antipolar orthorhombic (Pbca) HfO2 with Gd on 12.5% of the cation sites, Ti on 6.25% of the cation sites and compensating vacancies on 3.12% of the O sites, stress-free, one quasi-random Hf26Gd4Ti2O62 cell; PBEsol (remark: not checked against measurements; the polar phase is strongly distorted); energy relative to the polar o-phase (Pca2_1): -10.3 meV per formula unit
the reaction CH2CHCH* → C2H2* + CH2* on Si-terminated CoSi2(111); harmonic transition-state theory on rev-vdW-DF2 (remark: this method missed its lab check on barriers); lg(k_fwd/s⁻¹) at 200 °C: 3.4; lg(k_fwd/s⁻¹) at 300 °C: 5.1; lg(k_fwd/s⁻¹) at 400 °C: 6.3; log10 kb (s⁻¹ per site, unit coverages) at 300 °C: 4.8
C interstitial solute at the 22° (10 -9 -1 7)/(5 -11 6 7) asymmetric GB in hcp-Ru, MLIP stability rank 31/101 (rank 1 most stable), solute coverage 0.84 atoms/nm²; PBEsol + Landauer transport (remark: the same calculation in r2SCAN missed its lab check on pure metals' clean boundaries; the solute changed the boundary's structure); segregation-induced change in GB specific resistance: -0.015 fΩ m²; specific resistance (resistance × area): 0.652 fΩ m²; mean probability of electron backscattering into the (10 -9 -1 7) grain for incidence from that grain: 50.2 %; mean probability of electron backscattering into the (5 -11 6 7) grain for incidence from that grain: 51.4 %; specific Landauer conductance (per unit area): 0.7782 ×10¹⁵ S/m²
baddeleyite-type HfO₂, Ru replacing Hf (RuHf), charge +1, spin 3/2, about C1 symmetry, nucleus: O with 1 Ru at 2.06 Å and 3 Hf at 2.20 to 2.43 Å, 2.06 Å from the atom with the most spin; PBEsol on HSE06 geometries; isotropic ¹⁷O hyperfine constant A_iso: -2.73 MHz; ¹⁷O anisotropic hfi parameter (A∥ − a)/2: 3.17 MHz; oxygen-17 quadrupole coupling constant (QCC): -3.24 MHz; net unpaired spin inside the atomic Voronoi polyhedron: 0.116 electrons
one Pd atom on free-standing monolayer 1H-NbS2 with two S vacancies, one in each face and as close as they can be; RPBE on rev-vdW-DF2 geometries (remark: the same calculation in r2SCAN+rVV10 missed its lab check); E_ads at the most favorable site, referenced to the isolated atom, positive for binding: 3.55 eV; energy of the transition state for crossing the sheet, with the free atom as zero: -1.96 eV; most favorable site energy, adatom on the perfect sheet as reference: -1.10 eV; ETS for penetration vs. adatom on the pristine sheet: 0.49 eV
detachment of CH₂CHCH₂ from surface-bound Ni(CH₂CHCH₂), with both CH₂CHCH₂ and Ni staying adsorbed, on Ni/Si-terminated NiSi(111); harmonic transition-state theory on RPBE//rev-vdW-DF2 (remark: the saddle has no imaginary mode on a rigid slab); lg(k_fwd/s⁻¹) at 200 °C: 1.2; lg(k_fwd/s⁻¹) at 300 °C: 3.1; lg(k_fwd/s⁻¹) at 400 °C: 4.5; log10 kb (s⁻¹ per site, unit coverages) at 300 °C: -0.1
second transition state in the aqueous cleavage of the Sn-O bond of Sn(CH3)(OH)2-OSn(OH)2CH3 (a cluster model of a tin-oxo resist) by H3PO4, 3 further explicit waters, etchant at 1 mol/L, a path on which the metal first binds the new group; at this point: 3 H transfers; ωB97M-V/SMD//B3LYP-D4; Sn–O(leaving group) Wiberg bond index: 0.65; IAO atomic charge at the Sn centre: 1.83 e; IAO atomic charge on the departing O atom: -1.00 e
Si-doped antipolar orthorhombic Pbca HfO₂ with 6.25% of the cation sites occupied by Si, +1% biaxial strain relative to the polar phase's (001) plane, lowest-energy orientation for this phase, one Hf₃₀Si₂O₆₄ SQS cell; HSE06 on r²SCAN+rVV10 geometries (remark: not checked against measurements); calculated band gap (counting any defect levels): 5.52 eV
gas-phase reaction BCl2(OSiH3) → BCl(OSiH3) + Cl; a collision-limit estimate on PBE0-D3(BJ) (remark: not checked against measurements); log10 of the upper-bound first-order rate constant (s⁻¹) in the high-pressure limit at 200 °C: -37.2; log10 of the upper-bound first-order rate constant (s⁻¹) in the high-pressure limit at 300 °C: -27.7; log10 of the upper-bound first-order rate constant (s⁻¹) in the high-pressure limit at 400 °C: -21.0
P42/nmc tetragonal ZrO₂ containing 6.25% scandium and 6.25% niobium on the metal sites, 0 GPa, Zr₂₈Sc₂Nb₂O₆₄ quasirandom supercell, single configuration; HSE06 on r²SCAN+rVV10 geometries (remark: not checked against measurements); calculated band gap (counting any defect levels): 4.89 eV
reaction Mo(acac)3(g) + 15/4 CH3OH(g) → Mo(s) + 39/4 CO(g) + 9 CH4(g), acac: acetylacetonate; ωB97M-V with measured sublimation enthalpies (remark: this method missed its lab check); enthalpy of reaction at 298 K: 2.29 eV
Ni(PF3)4 adsorbed on bare Cu(111), coverage 1.14 per nm², intact; r²SCAN+rVV10 (remark: at best metastable, as a reacted form is lower in r2SCAN+rVV10); energy cost of deforming the surface to its adsorbed geometry: 0.00 eV; molecular deformation energy on adsorption: 0.01 eV; adsorbate-surface interaction energy E_int at the adsorbed geometry: -0.68 eV; nonlocal vdW term of the adsorption energy: -0.57 eV
gaseous Rh(NMe2), name: (dimethylamido)rhodium; ωB97M-V//ωB97X-D3(BJ) (remark: spin-contaminated); Rh 5s contribution to the orbital occupied by the extra electron at the optimized anion geometry: 75 %; Rh 4d contribution to the orbital occupied by the extra electron at the optimized anion geometry: 15 %; share of the attached electron's orbital in the relaxed anion not accounted for by the isolated atoms' occupied shells: 6 %; RMS radius of the excess-electron orbital in the relaxed anion: 2.4 angstrom
amorphous Si₃N₄ with NH₂ and NH surface densities of 4.3 and 4.3 nm⁻², respectively, Si atom (bonded to 4 Cl, and to N of the surface) of intact adsorbed SiCl4, coverage 0.86 × 10¹⁴ cm⁻²; r²SCAN+rVV10 (remark: one small patch, and a learned potential made the glass; the surface is metastable, as it has a lower form; a bond of the surface opens); shortest Si–Cl bond: 2.08 angstrom; longest Si–Cl bond: 2.37 angstrom; Si–N(surf) bond length: 1.72 angstrom; height h above the top non-H atom of the adsorbate-free slab: 0.5 angstrom
gas-phase reaction Al(CH3)3 + cyclo[OSiH2OSiH2OSiH2OSiH2] → Al(OSiH2OSiH2OSiH2OSiH2CH3)(CH3)2, second reactant: a molecular model of a siloxane ring of four Si; surface modeled: silica; PBE0-D3(BJ)//ωB97X-D3(BJ) (remark: not checked against measurements); enthalpy of the singlet transition state relative to the separated reactants at 298 K: 12.9 kJ mol⁻¹
reaction Co(CH3CH(CH2)CH3)Cl* → CoCl* + CH3CH(CH2)CH3* on Al/Co-terminated CoAl(110); harmonic transition-state theory on optB88-vdW//rev-vdW-DF2 (remark: the same calculation in rev-vdW-DF2 missed its lab check on barriers; the program warned about an electronic state); lg(k_fwd/s⁻¹) at 200 °C: 11.9; lg(k_fwd/s⁻¹) at 300 °C: 12.3; lg(k_fwd/s⁻¹) at 400 °C: 12.5; log10 kb (s⁻¹ per site, unit coverages) at 300 °C: 7.7
Y adatom on free-standing graphene with a tetravacancy (one C and its three nearest neighbours removed); HSE06+rVV10 on r²SCAN+rVV10 geometries (remark: not checked against measurements; leaving the opening costs more); cross-layer diffusion barrier from the global-minimum site: 1.05 eV
OH-terminated amorphous Ta₂O₅ (4.7 OH nm⁻²), trimethoxy(propyl)silane adsorbed, 10 Pa gas pressure, 1.27 nm² cell; transition-state theory on HSE06-D3(BJ)//r²SCAN+rVV10 (remark: not checked against measurements; one patch of a glass that a learned potential made; the slab has a lower form); log10(equilibrium coverage) of the molecularly adsorbed species at 250 °C, as a fraction of sites and with reactions neglected: -2.0
amorphous phase of In-Ga-Zn-O with 2:1:1 cation stoichiometry, O atom (bonded to 2 Ga and 1 Zn at 1.84 to 2.02 Å), quenched structure 4, no defects; LAK on r²SCAN geometries (remark: such values missed their lab check; a learned potential made the glass); C_Q(¹⁷O): 4.89 MHz
sapphire (Al₂O₃), F–Mg defect pair (FO–MgAl), charge 0, atom: F with 3 Al at 1.88 to 2.17 Å and 1 Mg at 1.98 Å, part of the defect; HSE06 ΔSCF on r²SCAN geometries (remark: such values missed their lab check, which had only other elements); F 1s core-level shift with respect to F_O in the +1 charge state: -0.47 eV
reaction of Si(OH)₂F-NHSiH₃ (SiN cluster model) with liquid water to break the Si-N bond, associative mechanism, in pure water, 3 extra water molecules treated explicitly; r²SCAN-D4/SMD//B3LYP-D4 (remark: this method missed its lab check); G(reactant complex) − G(separated reactants) at 25 °C: 4.5 kJ mol⁻¹; relative Gibbs energy of TS1 (Si-O formation, 25 °C, separated reactants taken as zero): 31.9 kJ mol⁻¹; Gibbs free energy of the first intermediate (adduct) relative to the separated reactants at 25 °C: 22.8 kJ mol⁻¹; G_rel of intermediate 2 (adduct, 25 °C, reference: reactants at infinite separation): 35.0 kJ mol⁻¹; Gibbs free energy of TS3 (H transfer) relative to the separated reactants at 25 °C: 42.5 kJ mol⁻¹; Gibbs energy of the third reaction intermediate (adduct) minus the summed Gibbs energies of the individual reactants at 25 °C: -0.9 kJ mol⁻¹
amorphous In-Ga-Zn oxide (In:Ga:Zn = 4:1:1), In atom (bonded to 6 O; to 5 O without the defect; 3.91 Å from the defect) at interstitial H (charge -1; as H on metal; nearest metals In at 1.8 Å, In at 2.0 Å, In at 2.4 Å, In at 3.2 Å and In at 3.6 Å); r2SCAN (remark: not checked against measurements; a learned potential made the glass; the structure isn't a minimum in HSE06; usually not the lowest form at this charge; includes a lasting rearrangement of the glass; without the cell's charged background, about 0.2 eV higher per unit of positive charge; with the core hole its sign may differ); ΔEB(In 1s, initial state) with respect to the pristine-film In average: -0.13 eV; initial-state In 1s core-level binding energy shift relative to the same atom in the defect-free structure: -0.27 eV
gaseous Ga(iPr-amd), iPr-amd: N,N'-diisopropylacetamidinato; PBE0-D3(BJ); permanent dipole moment: 2.88 D; HOMO level: -5.57 eV; calculated E_LUMO − E_HOMO: 4.60 eV; vibrational zero-point energy: 638.1 kJ mol⁻¹; standard molar entropy at 298 K: 512 J/(mol K); harmonic IR peak position of the most intense band: 1568 cm-1
polar Pca2₁ phase of ZrO₂ with 6.25 cat.% Y and compensating vacancies on 1.56% of O sites, the Y filling adjacent cation planes perpendicular to b in turn, relaxed lattice, Zr₃₀Y₂O₆₃ simulation cell; PBEsol; unit-cell edge length a: 5.267 angstrom; unit-cell parameter b: 5.066 angstrom; unit-cell edge c: 5.096 angstrom
asymmetric 50.1° grain boundary (2 -3 0)/(-2 8 -7) (Σ39) in CsCl-type RuAl; r²SCAN + Landauer transport (remark: this method missed its lab check on pure metals' clean boundaries); specific resistance (resistance × area): 1.41 fΩ m²; mean probability of electron backscattering into the (2 -3 0) grain for incidence from that grain: 65.7 %; mean probability of electron backscattering into the (-2 8 -7) grain for incidence from that grain: 65.8 %; specific Landauer conductance (per unit area): 0.4660 ×10¹⁵ S/m²
Ir (Fm-3m), unsupported 0.41-nm-thick nanosheet with (110) faces, made, 3-atomic-layer film with current flowing along [001] at 300 K; RPBE on rescaled r²SCAN geometries (remark: not checked against measurements); ballistic conductance per unit width for a Fermi level shift of -0.2 eV: 5.89 G₀/nm; ballistic conductance per unit width for a Fermi level shift of -0.1 eV: 5.46 G₀/nm; ballistic conductance per unit width for a Fermi level shift of +0.1 eV: 10.9 G₀/nm; ballistic conductance per unit width for a Fermi level shift of +0.2 eV: 10.1 G₀/nm
clean (100)-oriented TiN surface, MoF6 adsorbed on a full inhibitor layer of butylphosphonic acid (bound by BuPO3H2 → PC4H10O3* + ½ H2; 5.6 per nm²), less one molecule per cell,, 1.78 nm² supercell; rev-vdW-DF2//r²SCAN+rVV10 (remark: not checked against measurements; it binds more strongly between the inhibitors; the adsorbed precursor is ionized, so this holds only at about one per cell); adsorption energy of the intact molecule, negative when bound: -1.21 eV
isolated Sb⁰–Ir⁰ atom pair, for the lowest-energy unrestricted determinant found; scalar-relativistic CCSD(T) (remark: unlike r2SCAN's); difference between the numbers of majority- and minority-spin electrons at 0.9 Å: 0.00
In₂O₃ (Ia-3) doped on In sites at an atomic ratio Ga/(Ga + In) = 6.25% (1.9×10²¹ cm⁻³), periodically repeated neutral dopants, site with 6 O neighbors and point symmetry -3, r2SCAN lattice constants of the pristine host, no SOC; TASK on r²SCAN geometries (remark: the same calculation in HSE06 missed its lab check; another form is close in energy, and other methods may prefer it); calculated Eg(doped) − Eg(undoped), taken between host-like band edges: -0.050 eV
gaseous HCOOH, name: formic acid; binary-encounter-Bethe (BEB) theory on Hartree-Fock orbitals with an ωB97M-V threshold (remark: not checked against measurements); electron energy E_max at peak ionization cross section: 98 eV
hydroxylated rutile SnO₂(110) at terminal and bridging OH coverages of 4.7 and 4.7 per nm², reaction O-H* + SnI4 → O-SnI3* + HI (first ligand exchange), 1.29 nm² surface cell; RPBE//r²SCAN+rVV10 (remark: not checked against measurements; other bonds change too; sensitive to the slab's thickness); reaction energy from separated reactants to separated products: 1.32 eV; E(adsorbed products) − E(separated reactants), before desorption: 1.80 eV
gas-phase dissociative ionization e⁻ + GeH(vinyl) → GeH⁺ + C2H3 + 2 e⁻; PBE0-D3(BJ)//ωB97X-D3(BJ) (remark: not checked against measurements); Eth (thermochemical, 0 K): 10.94 eV